Computed values

Q: What does r2SCAN+rVV10 give for monoclinic K2HgSe2 (potassium mercury selenide) (space group C2/m, No. 12)?
A: The hole eff. mass (b direction) is 1.1 m_e, the hole effective mass mh* at 2° from [100] is 2.2 m_e and the hole effective mass at 2 degrees from the direction perpendicular to the ab plane is 3.0 m_e.

Q: What does r2SCAN+rVV10 give for Cs2MgZn2Se4 (space group C2/m)?
A: The hole mass along an axis tilted 15° from [10−1] is 0.70 m_e, the hole eff. mass (b direction) is 1.4 m_e and the hole mass along an axis tilted 21° from [101] is 2.0 m_e.

Q: What does r2SCAN+rVV10 give for SrGa2Cl8 (space group P2/c)?
A: The hole eff. mass (b direction) is 2.9 m_e, the hole effective mass at 10 degrees from the direction perpendicular to the ab plane is 6.7 m_e and the hole effective mass mh* at 10° from [100] is 11 m_e.

Task: estimate the r2SCAN+rVV10 result for SnNSe (space group P21/c).
Answer: hole eff. mass (b direction) 0.12 m_e, c-axis hole mass mh,c 0.14 m_e and hole effective mass perpendicular to the bc plane 34 m_e

Q: What does r2SCAN+rVV10 give for triclinic C11H11NO4S (space group P-1, No. 2)?
A: The hole effective mass mh* at 4° from [100] is 4.0 m_e, the hole effective mass at 6 degrees from the direction perpendicular to the ab plane is 8.5 m_e and the hole effective mass mh* at 12° from the b* axis is 27 m_e.

Q: What does r2SCAN give for orthorhombic AgPdSbO4 (space group Imma, No. 74)?
A: The mh* (∥ a) is 0.77 m_e, the c-axis hole mass mh,c is 2.9 m_e and the hole eff. mass (b direction) is 11 m_e.

Task: estimate the r2SCAN+rVV10 result for RbSrZnCl5 (space group C2/c).
Answer: hole mass along an axis tilted 14° from [101] 5.4 m_e, hole mass along an axis tilted 9° from [10−1] 7.5 m_e and hole eff. mass (b direction) 14 m_e

Q: What does r2SCAN+rVV10 give for trigonal KCaBiCl6 (potassium calcium bismuth chloride) (space group P-31c, No. 163)?
A: The hole effective mass mh* in the (001) plane is 19 m_e and the c-axis hole mass mh,c is 21 m_e.

Task: estimate the r2SCAN+rVV10 result for orthorhombic SrAgScTe3 (strontium silver scandium telluride) (space group Pnma, No. 62).
Answer: hole eff. mass (b direction) 0.19 m_e, c-axis hole mass mh,c 0.84 m_e and mh* (∥ a) 1.1 m_e

Task: estimate the r2SCAN+rVV10 result for monoclinic C4H5N3O2 (space group P2_1/c, No. 14).
Answer: mh* (∥ a) 2.9 m_e and hole eff. mass (b direction) 36 m_e

Task: estimate the r2SCAN result for Cs3Cd2SnF9 (space group P-3m1).
Answer: hole effective mass mh* in the (001) plane 1.4 m_e and c-axis hole mass mh,c 2.4 m_e

Q: What does r2SCAN+U give for Na2CoSi4O10 (space group P-1)?
A: The hole effective mass mh* at 10° from [100] is 28 m_e.

Task: estimate the r2SCAN+rVV10 result for monoclinic MgSbO2Cl (space group P2_1/m, No. 11).
Answer: hole mass along an axis tilted 11° from [10−1] 0.70 m_e, hole eff. mass (b direction) 1.1 m_e and hole effective mass at 23° from the normal to the bc plane 4.1 m_e

Task: estimate the r2SCAN+rVV10 result for monoclinic RbNa2GaI4 (rubidium sodium gallium iodide) (space group P2/m, No. 10).
Answer: effective hole mass along the ab-plane normal 0.75 m_e, hole eff. mass (b direction) 2.1 m_e and mh* (∥ a) 4.5 m_e

Task: estimate the r2SCAN result for Pm6ReO12 (space group R-3).
Answer: hole effective mass mh* in the (001) plane 27 m_e and c-axis hole mass mh,c 6.8 m_e

Q: What does r2SCAN give for triclinic Bi4Cu3V2O14 (bismuth copper vanadium oxide) (space group P-1, No. 2)?
A: The hole eff. mass (b direction) is 4.1 m_e.

Task: estimate the r2SCAN result for orthorhombic CaYCuSe2S (space group Cmcm, No. 63).
Answer: c-axis hole mass mh,c 0.85 m_e, mh* (∥ a) 0.95 m_e and hole eff. mass (b direction) 1.4 m_e

Task: estimate the r2SCAN+rVV10 result for Y2MgTe4 (space group C2/m).
Answer: mh* (∥ a) 0.36 m_e, effective hole mass along the ab-plane normal 0.64 m_e and hole eff. mass (b direction) 1.1 m_e

Task: estimate the r2SCAN+rVV10 result for triclinic Cs2AgNp3S8 (cesium silver neptunium sulfide) (space group P1, No. 1).
Answer: hole effective mass mh* at 15° from the b* axis 0.87 m_e and hole effective mass mh* at 2° from [100] 1.8 m_e

Q: What does r2SCAN give for tetragonal Cs4Hg3F10 (cesium mercury fluoride) (space group I4/mmm, No. 139)?
A: The hole effective mass mh* in the (001) plane is 1.0 m_e.

Q: What does r2SCAN give for NaLiAl4Si2O10(OH)2 (space group C2)?
A: The hole eff. mass (b direction) is 22 m_e, the hole effective mass mh* at 24° from [100] is 33 m_e and the hole mass along an axis tilted 14° from [101] is 47 m_e.

Task: estimate the r2SCAN result for monoclinic AgVF6 (silver vanadium fluoride) (space group C2/m, No. 12).
Answer: hole eff. mass (b direction) 1.4 m_e and c-axis hole mass mh,c 1.6 m_e

Task: estimate the r2SCAN+U+rVV10 result for rhombohedral Cs2HgWCl6 (cesium mercury tungsten chloride) (space group R-3m, No. 166).
Answer: hole effective mass mh* in the (001) plane 1.3 m_e and c-axis hole mass mh,c 0.49 m_e

Q: What does r2SCAN give for monoclinic Li4YTaO6 (lithium yttrium tantalum oxide) (space group C2, No. 5)?
A: The hole mass 9° off the c-axis is 1.4 m_e, the hole effective mass at 9° from the normal to the bc plane is 5.2 m_e and the hole eff. mass (b direction) is 7.0 m_e.